DFT results

clean NiSi(010) (Pnma setting, b the shortest axis), surface Ni atom (bonded to 4 Si, and to 2 C of the adsorbate; 0.2 Å above the adsorbate-free surface's top heavy atom) beside intact adsorbed MgCp2, adsorbed at a surface density of 0.89 × 10¹⁴ per cm² / r2SCAN ΔSCF on r2SCAN+rVV10 geometries (remark: its lab check passed, but had no case like this; the thin slab distorts; the surface is metastable, as it has a lower form; partly dissociated, with a bond stretched by over 18%; its calibration, in a metal, may not carry over; at best metastable, as a reacted form is lower) / Ni 2p3/2 BE (vs. E_F, one-point calibration to experiment) 853.05 eV
clean NiAl(110), surface Ni atom (bonded to H, 6 Al and 4 Ni, and to Si of the adsorbate; level with the adsorbate-free surface's top heavy atom; one of 2 alike) beside reacted trisilylamine (split into H7NSi3 (on Al and Ni) and 2 × H (on Ni)), adsorbed at a surface density of 1.08 × 10¹⁴ per cm² / r2SCAN ΔSCF on r2SCAN+rVV10 geometries (remark: its lab check passed, but had no case like this; other products may be lower) / Ni 2p3/2 BE (vs. E_F, one-point calibration to experiment) 853.14 eV / Ni 2p3/2 CLS relative to the substrate component 0.27 eV / initial-state Ni 2p3/2 chemical shift referenced to the substrate signal 0.32 eV / final-state (screening) contribution to the Ni 2p3/2 binding energy shift from the substrate line -0.05 eV